Simulation summary

Formula & Symmetry & System & Theory & Result & measured \\
\hline
CsCl-type TiOs & - & - & DFT (PBE) & D$_{calc}$ 13.36 g/cm3; mean NN distance 2.679 Å; a 3.093 Å; average distance from the Ti site to its 8 nearest neighbors 2.679 Å & a = 3.081 Å (B2) \\
HgZnS2 & P3m1 & +3% biaxial strain in the (11-20) plane, other dimensions held & DFT (r2SCAN) & mean NN distance 2.460 Å; minimum distance from Hg to its nearest neighbors 2.573 Å; longest Hg bond length in the first coordination shell 2.595 Å & - \\
Ba2TiSnO6 & P4/mmm & +2.4% biaxial strain in the (001) plane & DFT (r2SCAN) & energy relative to the unstrained structure 14.63 meV atom⁻¹; mean in-plane stress σ$_{∥}$ (positive = tensile) 7.180 GPa & - \\
NbWMo2Se8 & Pmm2 & -1.6% biaxial strain in the (010) plane & PBE+D3(BJ) & calculated band gap E$_{g}$ 0.00 eV & - \\